{"compound": "LaAg8Cu4 intermetallic", "space_group": "#12", "system": "Pd_Ag (14-fold site), 1 of 16 replaced", "method": "PET-MAD-S 1.6 (machine-learned potential)", "energy of substitution [eV]": -0.63}
{"compound": "Zn7Al intermetallic", "space_group": "#225", "system": "Ge_Al, 1 of 4 replaced", "method": "PET-OMAD-S (machine-learned potential)", "energy of substitution [eV]": 0.33}
{"compound": "damiaoite (PtIn2)", "system": "Ta_In, 1 of 16 replaced", "method": "r²SCAN+SOC", "energy of substitution [eV]": 0.76}
{"compound": "SbSI", "space_group": "C2/m", "system": "Se substituting for I, 1 in 12", "method": "rVV10", "energy of substitution [eV]": 1.67}
{"compound": "SrLa2SnO6 (strontium lanthanum tin oxide)", "space_group": "#146", "system": "Ce_La (site 2 of 2), 1 of 8 replaced", "method": "r²SCAN", "energy of substitution [eV]": 0.16}
{"compound": "MoAl4", "space_group": "Cm", "system": "Sn substituting for Mo (10-fold site), 1 in 6", "method": "PBEsol", "energy of substitution [eV]": 2.73}
{"compound": "PbZrO3 (lead(II) zirconate)", "space_group": "#74", "system": "Nb_Zr, 1 of 6 replaced", "method": "r²SCAN", "energy of substitution [eV]": 3.02}
{"compound": "Nb2CSi", "space_group": "#194", "system": "Hf_Nb, 1 of 16 replaced", "method": "AM05", "remark": "doubtful: it includes the strain energy of another functional's geometry", "energy of substitution [eV]": -0.45}
{"compound": "IrSn intermetallic", "space_group": "#164", "system": "W_Sn, 1 of 18 replaced", "method": "PBEsol", "energy of substitution [eV]": 1.14}
{"compound": "Sc5ZrAu4 intermetallic", "space_group": "#123", "system": "Zn_Au (site 2 of 2), 1 of 16 replaced", "method": "PBEsol", "energy of substitution [eV]": 0.83}
{"compound": "In", "space_group": "I4/mmm", "system": "Hg substituting for In, 1 in 32", "method": "PBEsol", "energy of substitution [eV]": -0.05}
{"compound": "rock-salt SrO", "space_group": "Fm-3m", "system": "V substituting for Sr, 1 in 16", "method": "PBEsol", "energy of substitution [eV]": 3.63}
{"compound": "L12 TiAl3", "space_group": "Pm-3m", "system": "Sn substituting for Al, 1 in 24", "method": "PBEsol", "remark": "doubtful", "energy of substitution [eV]": 0.94}
{"compound": "Zr9Mo4O3", "space_group": "P63/mmc", "system": "Hf substituting for Zr (14-fold site), 1 in 18", "method": "PBEsol", "energy of substitution [eV]": -0.01}
{"compound": "fergusonite lanthanum orthoniobate", "space_group": "#15", "system": "Sb_Nb, 1 of 4 replaced", "method": "r²SCAN", "energy of substitution [eV]": 5.36}
{"compound": "NaCa2AgBr6", "space_group": "R3", "system": "Mg substituting for Ca (site 1 of 2), 1 in 6", "method": "PET-OMat-S (machine-learned potential)", "energy of substitution [eV]": 1.87}